tetragonal Pt<sub>6</sub>AlGe (space group P4/mmm)
functional: r2SCAN
DOS at the Fermi level: 0.48 per eV per atom

monoclinic ordered Sc<sub>3</sub>PTe<sub>1.5</sub>Se<sub>0.5</sub> (space group C2/m)
functional: r2SCAN
closest Sc–P contact distance: 2.57 Å
closest Sc–Se contact distance: 2.73 Å
closest Sc–Te contact distance: 2.92 Å

orthorhombic La<sub>4</sub>BiSbN (space group Cmcm)
functional: r²SCAN+rVV10
6p-projected electron count per Bi site in the occupied bands: 3.7
barycentre of the filled part of the Bi 6p band referenced to the Fermi energy: -2.48 eV
5s-projected electron count per Sb site in the occupied bands: 1.5
barycentre of the filled part of the Sb 5s band referenced to the Fermi energy: -9.37 eV
5p-projected electron count per Sb site in the occupied bands: 3.7
barycentre of the filled part of the Sb 5p band referenced to the Fermi energy: -2.62 eV

La2IrPt3Ga4 (space group P-4m2)
functional: r2SCAN
absorptive part of the interband relative permittivity at 3 eV: 9.3
absorptive part of the interband relative permittivity at 5 eV: 8.0

cubic Ti<sub>6</sub>In<sub>2</sub>H (space group Fm-3m)
functional: r2SCAN
formation energy from the elements: -0.27 eV per atom

trigonal ordered Hf<sub>0.75</sub>Ti<sub>0.25</sub>As (space group P3m1)
functional: r2SCAN
compression modulus: 131 GPa

TiTaZn2 (space group P4mm)
functional: r2SCAN
magnetic moment: 0.19 μB per atom

monoclinic Mn<sub>2</sub>Pd<sub>8</sub>Te (space group C2/m)
functional: r2SCAN
C<sub>46</sub>: -6.8 GPa

tetragonal In<sub>2</sub>TeSe<sub>2</sub> (space group I4<sub>1</sub>md)
functional: r²SCAN+rVV10
conduction-band effective mass: 0.21 m₀

tetragonal CaVNiP<sub>2</sub> (space group I-4m2)
functional: r2SCAN
absorptive part of the interband relative permittivity at 0.5 eV: 14
absorptive part of the interband relative permittivity at 0.75 eV: 17
absorptive part of the interband relative permittivity at 1 eV: 18
absorptive part of the interband relative permittivity at 1.25 eV: 16
absorptive part of the interband relative permittivity at 1.5 eV: 17
absorptive part of the interband relative permittivity at 2 eV: 17

Hf2NbVGe2 (space group Immm)
functional: r2SCAN
ε<sub>1</sub> at 633 nm: -0.57
imaginary part of the dielectric function at 633 nm: 23

orthorhombic Ca<sub>2</sub>AgGa<sub>3</sub> (space group Fmmm)
functional: r2SCAN
formation energy from the elements: -0.50 eV per atom

orthorhombic K<sub>2</sub>BaInAs<sub>2</sub> (space group Pmc2<sub>1</sub>)
functional: r²SCAN+rVV10
ε<sub>1</sub> at 633 nm: 8.3
imaginary part of the dielectric function at 633 nm: 5.8

monoclinic Y<sub>2</sub>CrTiO<sub>6</sub> (space group P2<sub>1</sub>/c)
functional: r²SCAN+U shifted to the HSE06 gap
theoretical absorption onset relative to the band gap: 0.31 eV
direct optical absorption onset E<sub>onset</sub> at 10 μm⁻¹: 4.69 eV
coefficient of direct absorption for 589 nm light: 0.00 per μm
theoretical maximum power conversion efficiency of a 0.5 μm thick solar cell from direct absorption: 10.9 %

tetragonal NaMoCl<sub>6</sub> (space group P4<sub>2</sub>/m)
functional: r²SCAN+U+rVV10
conduction-band effective mass: 4.30 m₀

monoclinic Na<sub>2</sub>Cu<sub>2</sub>ZrS<sub>4</sub> (space group C2/m)
functional: r2SCAN
conduction-band effective mass: 0.51 m₀

monoclinic C<sub>10</sub>H<sub>12</sub>CdO<sub>8</sub> (space group C2/c)
functional: r²SCAN+rVV10 shifted to the HSE06 gap
long-wavelength index of refraction: 1.70
electronic dielectric constant: 2.91
n at 589 nm: 1.74
long-wavelength refractive-index anisotropy: 0.143
birefringence Δn at 589 nm: 0.156
Abbe number (ν<sub>d</sub>): 31

monoclinic C<sub>11</sub>H<sub>8</sub>O<sub>3</sub> (space group C2/c)
functional: r²SCAN+rVV10
Bader partial charge averaged over C sites: 0.25 e
Bader partial charge averaged over H sites: 0.08 e
Bader partial charge averaged over O sites: -1.15 e

monoclinic Zr<sub>8</sub>O<sub>2</sub>N<sub>3</sub> (space group C2/m)
functional: r2SCAN
DOS at the Fermi level: 0.47 per eV per atom

cubic Zr<sub>7</sub>Zn (space group Fm-3m)
functional: r2SCAN
Bader partial charge averaged over Zr sites: 0.15 e
Bader partial charge averaged over Zn sites: -1.04 e

hexagonal YFe<sub>3</sub>Co<sub>2</sub> (space group P6/mmm)
functional: r2SCAN
bare intraband plasma frequency ħω_p: 4.52 eV
lowest bare plasma energy over all polarisations: 4.20 eV
lowest volume plasmon energy E<sub>p</sub>: 8.26 eV
plasmonic figure of merit −ε′/ε″ at 633 nm: 0.07
solar-weighted absorptance of an optically thick sample: 39 %
VLT (10 nm film): 21 %

triclinic C<sub>19</sub>H<sub>14</sub>Au<sub>2</sub>Cl<sub>2</sub>NP (space group P-1)
functional: r²SCAN+rVV10
mean atomic volume: 11.9 A^3/atom

orthorhombic Cu<sub>2</sub>CdGeTe<sub>2</sub>Se<sub>2</sub> (space group Fmm2)
functional: r²SCAN+rVV10
C<sub>11</sub>: 97.3 GPa
C<sub>12</sub>: 31.9 GPa
C<sub>13</sub>: 50.9 GPa
C<sub>22</sub>: 101 GPa
C<sub>23</sub>: 48.9 GPa
C<sub>33</sub>: 74.9 GPa

hexagonal Zr<sub>9</sub>Mo<sub>4</sub>Ir (space group P6<sub>3</sub>/mmc)
functional: r2SCAN
absorptive part of the interband relative permittivity at 0.5 eV: 120
absorptive part of the interband relative permittivity at 0.75 eV: 75
absorptive part of the interband relative permittivity at 1 eV: 56
absorptive part of the interband relative permittivity at 1.25 eV: 44
absorptive part of the interband relative permittivity at 1.5 eV: 37
absorptive part of the interband relative permittivity at 2 eV: 26

orthorhombic InNpO<sub>4</sub> (space group Cmmm)
functional: r2SCAN
c-axis hole mass m<sub>h</sub>,c: 4.9 m₀

orthorhombic TlCuZrSe<sub>3</sub> (space group Cmcm)
functional: r2SCAN
closest Cu–Se contact distance: 2.41 Å
closest Zr–Se contact distance: 2.72 Å
closest Tl–Se contact distance: 3.31 Å

Rb2BaCu2H6 (space group C2/m)
functional: r2SCAN
mean atomic volume: 18.8 A^3/atom

tetragonal AcSbOSe<sub>2</sub> (space group P4/nmm)
functional: r²SCAN+rVV10
E above hull: 0.0 meV/atom
E<sub>coh</sub>: 4.83 eV per atom
D<sub>calc</sub>: 6.92 g cm⁻³
DFT+SOC formation energy: -1.852 eV per atom

Rh3Cu5 (space group R-3m)
functional: r2SCAN
magnetisation μ<sub>0M</sub>: 0.11 T
spin polarization at the Fermi level: -32 %

Cs3Tb2US6 (space group #12)
functional: r²SCAN+rVV10
site-projected moment m(U), neglecting 4f moments: 2.59 Bohr magnetons

monoclinic Sr<sub>5</sub>LaSe<sub>6</sub> (space group C2/m)
functional: r²SCAN+rVV10
Sr 4d PDOS at E<sub>F</sub> (states/eV/Sr atom): 0.31
La 5d PDOS at E<sub>F</sub> (states/eV/La atom): 0.82
La 4f PDOS at E<sub>F</sub> (states/eV/La atom): 0.11
Se 4p PDOS at E<sub>F</sub> (states/eV/Se atom): 0.026

monoclinic Nb<sub>2</sub>NiP (space group P2<sub>1</sub>/m)
functional: r2SCAN
ε<sub>1</sub> at 633 nm: 5.4
imaginary part of the dielectric function at 633 nm: 23